We ran DFT (r2SCAN) on Cd_Sn (4-fold site) in Ba2Pd4Sn3Bi (P-4m2) (1 of 9 replaced) and found that its density of states within about 0.4 eV of the Fermi level is 0.488 states/eV per atom.
When Rh_W in WAl12 (Im-3) (1 of 4 replaced) is calculated with DFT (PBEsol) (remark: doubtful), the density of states within about 0.4 eV of the Fermi level is 0.300 states/eV per atom.
When Ge substituting for Ga (next to 5 Ga, 1 Sn and 6 Ti) in Ti4Ga5Sn (P4/m) (1 in 15) is calculated with DFT (PBEsol), the density of states within about 0.4 eV of the Fermi level is 0.541 states/eV per atom.
We ran DFT (r2SCAN) on Zr substituting for Ti in Ti3Zn3N (Fd-3m) (1 in 12) and found that its density of states within about 0.4 eV of the Fermi level is 0.685 states/eV per atom.
When Ti2Nb2CN3 (P4mm) is calculated with optB86b-vdW, the density of states within about 0.4 eV of the Fermi level is 0.447 states/eV per atom.
When Rh_Ta (q = 0) in TaRu2Rh (P4/mmm) (32 atoms/cell) is calculated with r2SCAN+rVV10, the density of states within about 0.4 eV of the Fermi level is 0.894 states/eV per atom.
When a neutral V vacancy (site 1 of 2) in V2HfTa2C5 (R3m) (40-atom cell) is calculated with hybrid DFT (HSE06), the density of states within about 0.4 eV of the Fermi level is 0.266 states/eV per atom.
We ran r2SCAN+SOC on Y5P4Sb (R-3m) and found that its density of states within about 0.4 eV of the Fermi level is 0.140 states/eV per atom.
We ran DFT (r2SCAN) on Sn substituting for W in WRh3 (P63/mmc) (16.7% Sn) and found that its density of states within about 0.4 eV of the Fermi level is 0.681 states/eV per atom.
When Hf3Cu2Zn9 (C2/m) is calculated with DFT (PBEsol), the density of states within about 0.4 eV of the Fermi level is 0.456 states/eV per atom.
When C_O in PdCoO2 delafossite (1 of 14 replaced) is calculated with hybrid DFT (HSE06), the density of states within about 0.4 eV of the Fermi level is 0.102 states/eV per atom, the spin polarisation near the Fermi level is -15.62 %, the net spin moment of the cell is 1.865 μB and the largest spin moment on one atom is 0.369 μB.
When P_S (site 1 of 3) in PtTa2S6 (C2/m) (1 of 18 replaced) is calculated with rVV10, the density of states within about 0.4 eV of the Fermi level is 0.193 states/eV per atom.